Compound, Space group, Case, Functional, Cell volume per atom [Å^3/atom]
Mg2RuPdZn, Imm2, -, SOGGA11, 17.7
Au4AgAl, C2/m, -, DFT (PBEsol), 16.5
Pd2TeSeO6, Cm, +2% axial strain in the [010] direction, rVV10, 15.3
Sn2Te3, P1, -0.5% biaxial strain in the (001) plane, hybrid DFT (HSE06), 33.3
Sc3AlGaN5, Imm2, -, hybrid DFT (HSE06), 10.4
MnHgBr2, C2/m, -, DFT (PBEsol), 28.4
Sc3Ir2Cd3, P-62m, -, hybrid DFT (HSE06), 19.5
Mg2CdZnTe4, Cm, -, DFT (PBEsol), 32.2
KAlSe2O8, P-3m1, under 8 GPa pressure, CHGNet 0.3.0 (machine-learned potential), 13.1
Sn2SiGe3Se12, P1, -, DFT (r2SCAN), 28.9
Fe2PtAu3Ir2, Pmmm, -, MACE-MPA-0 (machine-learned potential), 15.4
SiCl3, R-3, -, r²SCAN+D3(BJ), 28.3
In8P3Sb5, Cm, ordered Cm structure with 54% unlike-atom pairs, DFT (PBEsol), 30.9
ScPtCuGa, F-43m, -, r²SCAN+D3(BJ)-ATM, 15.2
ditantalum silicide, I4/mcm, -1.6% axial strain in the [100] direction, hybrid DFT (HSE06), 15.9
SnSeO, P3_1, "(0001) biaxial strain, ε = +1%", DFT (PBEsol), 24.8